Within sX-LDA, PbSnSe2 [P4/mmm] (-1.6% biaxial strain in the (001) plane) is found to have a ΔE vs. the undeformed cell of 7.485 meV/atom and a mean in-plane stress (negative in compression) of -2.756 GPa.

MgO [P42/mnm] (-1% uniaxial strain along [110]) was studied in rigid-ion Morse (force field), where its ΔE vs. the undeformed cell equals 0.314 meV/atom and its uniaxial stress (tension positive) equals -0.783 GPa.

Within rigid-ion Morse (force field), beta-aluminum titanate [Cmcm, orthorhombic] (uniaxial strain ∥ [001]: +2%, transverse dimensions constant) (remark: doubtful: it relaxed to a cell whose proportions differ from the given one's by over 8%) is found to have a ΔE vs. the undeformed cell of 2.815 meV/atom and a uniaxial stress (tension positive) of 4.220 GPa.

Within DFT-PBEsol, HfNi₅ [Cmmm, orthorhombic] ((100) biaxial strain, ε = -3%) is found to have a ΔE vs. the undeformed cell of 18.82 meV/atom and a mean in-plane stress (negative in compression) of -9.214 GPa.

CsBrF₂ [R-3m, rhombohedral] ((0001) biaxial strain, ε = +0.75%) was studied in DFT-r2SCAN, where its ΔE vs. the undeformed cell equals 0.240 meV/atom and its mean in-plane stress (negative in compression) equals 0.214 GPa.

Within PET-OMAD-S (machine-learned potential), bromellite (beryllium oxide) (applied [0001]–[1-100] shear of +3.6%) is found to have a ΔE vs. the undeformed cell of 3.499 meV/atom and a tangential stress of 4.563 GPa.

Within vdW-DF-C09, chalcopyrite-type zinc tin antimonide ([110] axis strained uniaxially by -3%) is found to have a ΔE vs. the undeformed cell of 6.159 meV/atom and a uniaxial stress (tension positive) of -2.039 GPa.

Within DFT-r2SCAN, wurtzite cadmium selenide ((10-10) biaxial strain, ε = -2%) is found to have a ΔE vs. the undeformed cell of 4.883 meV/atom and a mean in-plane stress (negative in compression) of -1.354 GPa.

MgAl2SnO6 [R3] (+0.5% biaxial strain in the (0001) plane) was studied in DFT-r2SCAN, where its ΔE vs. the undeformed cell equals 0.733 meV/atom and its mean in-plane stress (negative in compression) equals 2.406 GPa.

InGaPAs [R3m, rhombohedral] ((0001) biaxial strain, ε = -4.5%) was studied in rev-vdW-DF2, where its ΔE vs. the undeformed cell equals 44.84 meV/atom and its mean in-plane stress (negative in compression) equals -6.872 GPa.

LiIrBi₂O₆ [R3, rhombohedral] ((11-20) biaxial strain, ε = -2.4%) was studied in PET-OMat-S (machine-learned potential), where its ΔE vs. the undeformed cell equals 4.890 meV/atom and its mean in-plane stress (negative in compression) equals -2.539 GPa.

Ag₃AsSe₄ [P-43m, cubic] ((111) biaxial strain, ε = -1.6%) was studied in HISS, where its ΔE vs. the undeformed cell equals 2.791 meV/atom and its mean in-plane stress (negative in compression) equals -1.067 GPa.

ScGaAl₂N₄ [P-42m, tetragonal] ((001) biaxial strain, ε = +1%) was studied in DFT-r2SCAN, where its ΔE vs. the undeformed cell equals 1.524 meV/atom and its mean in-plane stress (negative in compression) equals 2.141 GPa.

Within r2SCAN-L, Zn₃S₂Te [I-4m2, tetragonal] (uniaxial strain ∥ [001]: -1.5%, transverse dimensions constant) is found to have a ΔE vs. the undeformed cell of 3.299 meV/atom and a uniaxial stress (tension positive) of -1.363 GPa.

Within DFT-PBEsol, α-lithium oxide ([110] axis strained uniaxially by +2.4%) is found to have a ΔE vs. the undeformed cell of 2.047 meV/atom and a uniaxial stress (tension positive) of 3.485 GPa.

PNO [Cc, monoclinic] ((001) biaxial strain, ε = +2%) was studied in DFT (LDA), where its ΔE vs. the undeformed cell equals 1.999 meV/atom and its mean in-plane stress (negative in compression) equals 1.349 GPa.